Crystal; Space group; Case; Theory; Remark; Result
one Mo atom on free-standing monolayer h-BN with a single B vacancy whose 3 rim atoms are replaced by O; -; where it lands, in a periodic sheet of 71 atoms; HSE06+rVV10 on r2SCAN+rVV10 geometries; -; "highest occupied level relative to vacuum on the atom side -4.08 eV; LUMO energy relative to the vacuum level on the atom's side -1.73 eV"
gaseous WCl2(NH2); -; name: amidodichlorotungsten; binary-encounter-Bethe (BEB) theory on Hartree-Fock orbitals with an ωB97M-V threshold; "not checked against measurements; Hartree-Fock's electronic state may differ from DFT's"; "total electron impact ionisation cross-section at 10 eV 0.185 Å²; total electron impact ionisation cross-section at 12 eV 0.541 Å²; total electron impact ionisation cross-section at 15 eV 2.10 Å²; total electron impact ionisation cross-section at 20 eV 5.35 Å²; total electron impact ionisation cross-section at 30 eV 9.55 Å²; total electron impact ionisation cross-section at 50 eV 12.8 Å²"
OH-terminated amorphous SiO2 (4.1 OH nm⁻²); -; "O atom (in a molecule with no bond to the surface; bonded to C and Si; accepting an H bond from O) of intact adsorbed SiMe3(OMe), adsorbed at a surface density of 0.69 × 10¹⁴ per cm²"; HSE06 ΔSCF on r2SCAN+rVV10 geometries; "its lab check passed, but had no case like this; one small patch, and a learned potential made the glass; the surface is metastable, as it has a lower form"; "O 1s BE (vs. E_vac of the adsorbate-free surface, one-point calibration to experiment) 537.65 eV; oxygen 1s core-electron binding energy shift (ΔCEBE) from the same level in the substrate -0.52 eV"
the reaction RuCp2* → Ru(cyclo[CCHCHCHCH])(Cp)* + H* on Ru(0001) precovered with 7.5 H per nm²; -; 1.59 nm² cell; RPBE//rev-vdW-DF2; -; transition-state destabilization relative to the clean surface, both energies referenced to the gas (positive = less stable) 0.08 eV
a free-standing (-111) film of 6 cation layers cut from monoclinic (P21/c) Hf0.5Zr0.5O2; -; Hf and Zr in alternate planes, bare, doped with 2 Y for Hf and 1 O vacancy per 44 Å² cell, dopants in the middle layers; PBEsol on r2SCAN+rVV10 geometries; not checked against measurements; "ΔE_sol (host + bixbyite Y2O3 → doped host + monoclinic HfO2) 0.698 eV per Y; doping-induced change in vacuum-level offset (absolute value) 0.38 eV"
vapor-phase dissociation of [CuI]2 to two CuI molecules; -; -; ωB97M-V//ωB97X-D3(BJ); not checked against measurements; D_0 2.33 eV
neutral Si–N hydrolysis of Si(OH)3-NH2 (Si3N4 cluster model) in water; -; 1 further explicit water, in pure water, associative path; ωB97M-V/SMD//B3LYP-D4; "this method missed its lab check; ωB97M-V's Si-N barriers are far below those from measured etch rates"; "ΔG‡(25 °C, largest rise from reactants or any earlier minimum) 67.7 kJ mol⁻¹; log10 of the Eyring rate constant per bond (s⁻¹) in pure water at 25 °C 0.9"
amorphous multicomponent oxide with In, Ga and Zn cations in a mole ratio of 1:2:1; -; O atom (bonded to 3 In and 1 Zn at 2.02 to 2.19 Å), non-defective cell, melt-quench realization 4; HSE06 on r2SCAN geometries; "such values missed their lab check; a learned potential made the glass"; ¹⁷O C_Q -2.21 MHz
otherwise unpassivated GaAs(110) surface; -; reaction H* → H(g) (desorption of a radical) at a surface Ga atom, next to an unterminated As atom, 1.35 nm² supercell; RPBE//r2SCAN+rVV10; not checked against measurements; reaction energy for desorption 1.43 eV
wurtzite AlN co-doped with Zn (8.33% of cation sites) and Hf (8.33% of cation sites); -; unstressed, one Al40Zn4Hf4N48 SQS, uniform polarity inversion across the flat-layer hexagonal state; PBEsol; "the same calculation in r2SCAN+rVV10 missed its lab check; real films switch at far lower fields"; "intrinsic coercive field from the maximum slope of the switching path, forward 21.0 MV/cm; homogeneous-switching coercive field from the path's steepest slope, backward 20.6 MV/cm"
two-atom system of uncharged K and Fe in free space; -; lowest electronic state found, relative to the separated-atom limit; scalar-relativistic CCSD(T); not checked against measurements; "potential energy of interaction with the atoms 1.1 Å apart 44.21 eV; potential energy of interaction with the atoms 1.2 Å apart 29.03 eV; potential energy of interaction with the atoms 1.3 Å apart 19.15 eV; potential energy of interaction with the atoms 1.4 Å apart 12.95 eV; potential energy of interaction with the atoms 1.5 Å apart 8.944 eV; potential energy of interaction with the atoms 1.6 Å apart 6.257 eV"
[Cu(NH2OH)(OH)](aq); -; "linear, singlet, ligand bound by 1 amine N, protonated at O on N; ligand, in any protonation state: hydroxylamine"; ωB97M-V/SMD//B3LYP-D4 with 12 explicit outer waters; -; net intrinsic atomic orbital charge of the outer-sphere water molecules -0.08 e
Fe2P-type Pd2Si; -; Fuchs–Sondheimer p = 0, no grain-boundary scattering, averaged over orientations; PBEsol + a Boltzmann size-effect model; "not checked against measurements; its bulk resistivity comes from a calculation that missed its lab check"; "resistivity of a 5 nm wide square wire at 295 K 59.9 μΩ cm; resistivity of a 10 nm wide square wire at 295 K 39.9 μΩ cm; resistivity of a 20 nm wide square wire at 295 K 29.8 μΩ cm; resistivity of a 50 nm wide square wire at 295 K 24.0 μΩ cm"
F/AlN(0001) at θ = 0.75 F per surface Al; -; "surface F atom (bonded to Al, and to Hf of the adsorbate; 0.2 Å below the adsorbate-free surface's top heavy atom; one of 2 alike) beside intact adsorbed HfCl4, adsorbed at a surface density of 1.00 × 10¹⁴ per cm²"; r2SCAN+rVV10; "the slab has an unscreened polarization field; a bond of the surface opens"; "bond distance R(F–Al) 1.72 Å; fluorine–hafnium bond distance to the adsorbate 2.12 Å"
two-atom system of uncharged Ar and Nb in free space; -; lowest electronic state found, relative to the separated-atom limit; scalar-relativistic Hartree-Fock; not checked against measurements; "potential energy of interaction with the atoms 1.2 Å apart 61.86 eV; potential energy of interaction with the atoms 1.3 Å apart 43.47 eV; potential energy of interaction with the atoms 1.4 Å apart 30.84 eV; potential energy of interaction with the atoms 1.5 Å apart 21.84 eV; potential energy of interaction with the atoms 1.6 Å apart 15.38 eV; potential energy of interaction with the atoms 1.8 Å apart 7.447 eV"
cubic diamond (C); -; F_{C} center, charge -2, spin 1/2, about Cs symmetry, nucleus: C with 4 C at 1.53 to 1.55 Å, 2.33 Å from the atom with the most spin, mean of 2 alike; DD-PBE0 on HSE06 geometries; -; "isotropic HFCC for ¹³C 30.6 MHz; ¹³C anisotropic hyperfine parameter b (A∥ = a + 2b) 3.01 MHz; net unpaired spin inside the atomic Voronoi polyhedron 0.026 electrons"
cubic Cu; Fm-3m, No. 225; Mo solute substituting for Cu at the edge dislocation with Burgers vector 1/2⟨110⟩, Burgers vector b = 1/2⟨110⟩, ξ = ⟨112⟩, glide on (111), linear defect density of 1 per 8.7 Å; RPBE on PBEsol geometries; the same calculation in r2SCAN missed its lab check; segregation energy to the dislocation, sign chosen so that positive means attraction 0.08 eV
tetragonal Al2Cu; I4/mcm, No. 140; Mo_{Cu} center, rich limits from the elemental reference phases or the onset of spontaneous vacancy formation, neglecting secondary compound phases; PBEsol on r2SCAN geometries; not checked against measurements; "solution energy of Mo under Cu-rich conditions, relative to bulk Mo 1.26 eV; solution energy of Mo under Al-rich conditions, relative to bulk Mo 0.74 eV"
gaseous Ru(OAc); -; name: (acetato)ruthenium; binary-encounter-Bethe (BEB) theory on Hartree-Fock orbitals with an ωB97M-V threshold; "not checked against measurements; Hartree-Fock's electronic state may differ from DFT's"; "total electron impact ionisation cross-section at 50 eV 12.2 Å²; total electron impact ionisation cross-section at 70 eV 13.2 Å²; total electron impact ionisation cross-section at 100 eV 13.2 Å²; total electron impact ionisation cross-section at 200 eV 11.0 Å²; total electron impact ionisation cross-section at 500 eV 6.75 Å²; total electron impact ionisation cross-section at 1000 eV 4.16 Å²"
bare CoSi2(111), ending in a Si-Co-Si trilayer; -; C atom (bonded to 3 F, and to Si of the surface) of intact adsorbed CF3, coverage 0.91 per nm²; RPBE ΔSCF on r2SCAN+rVV10 geometries; "its lab check passed, but had no case like this; at best metastable, as a reacted form is lower"; C 1s binding energy (referenced to the Fermi level, calibrated to one measured line) 289.58 eV
Ca,Ta-codoped polar orthorhombic ZrO2 (Pca2₁) with 3.12% Ca and 6.25% Ta on the cation sites; -; zero external stress, single Zr29Ta2CaO64 SQS cell, concerted ferroelectric switching via tetragonal geometry; r2SCAN; not checked against measurements; "energy barrier for polarization reversal 39.6 meV per formula unit; end-point energy difference of the switching path (final minus initial) at fixed dopant arrangement -3.3 meV per formula unit; switched charge density along c divided by two (P_s) 51.6 μC cm⁻²"
one extra Zn atom in carbon-doped silicon oxide (SiCOH) with a 1:3 methyl-to-Si ratio; -; ground-state site in each structural model, averaged over models; r2SCAN; "not checked against measurements; the glass is a bond-switching model"; "(+/2+) charge transition level above the VBM 2.11 eV; (0/+) charge transition level above the VBM 2.16 eV"
the gas-phase reaction GaMe2(SiH3) → GaMe2 + SiH3; -; -; ωB97M(2)//PBE0-D3(BJ); not checked against measurements; BDE_298 290.4 kJ mol⁻¹
Mg adatom on a free-standing 1T-TiS2 monolayer containing a single top-layer S vacancy; -; -; r2SCAN+rVV10; "this method missed its lab check; a site away from the opening is lower"; "adsorption energy at the most stable site, relative to the isolated atom (positive = bound) 2.64 eV; ΔE at the most stable site vs. bulk Mg -0.83 eV; ΔE at the most stable site, relative to an adatom on the defect-free sheet 0.21 eV"